Computed values

With G0W0@ωB97X-D3(BJ)//ωB97X-D3(BJ), we obtain for gaseous Li(O2CH) (name: (formato)lithium) (remark: not checked against measurements) a binding energy of the occupied level numbered 2 from the HOMO, degenerate sets counted once of 11.0 eV, a binding energy of the occupied level numbered 3 from the HOMO, degenerate sets counted once of 14.5 eV, a binding energy of the occupied level numbered 4 from the HOMO, degenerate sets counted once of 15.2 eV, a binding energy of the occupied level numbered 5 from the HOMO, degenerate sets counted once of 16.1 eV, a binding energy of the occupied level numbered 6 from the HOMO, degenerate sets counted once of 19.3 eV and a binding energy of the occupied level numbered 7 from the HOMO, degenerate sets counted once of 29.6 eV.
With PW6B95-D3(BJ)//ωB97X-D3(BJ), we obtain for the reaction of Al(C2H5)(CH3O)2 with CH3OH to form Al(CH3O)3 and C2H6 in the gas phase (remark: the same calculation in ωB97M-V missed its lab check on activation energies) a H(TS) − H(separated reactants) at 298 K on the singlet (S = 0) surface of -11.9 kJ mol⁻¹.
Calculations on Ir in an interstitial position (Ir_{i}) in 4H-silicon carbide (4H polytype, charge +3, atom: Ir with 6 C at 2.18 to 2.21 Å and 6 Si at 2.20 to 2.69 Å, part of the defect) with PBEsol ΔSCF on r²SCAN geometries (remark: such values missed their lab check, which had only other elements; the frozen core may make Ir's shifts too large) yield an Ir 4f core-level shift with respect to Ir_Si in the +1 charge state of 1.57 eV.
Calculations on V_O defect in the interface region of HfO2 on GaN(0001) (GaN(000-1)/a-HfO2, N face, interface 2, 3.5 Å into a-HfO2, site coordinated by 4 Hf) with r2SCAN meta-GGA (remark: one site in one model; one charge is only metastable; the glass itself may hold the carrier; the same calculation in HSE06 missed its lab check) yield a Fermi level position above the GaN VBM where the stable charge state changes between +1 and 0 of 2.71 eV.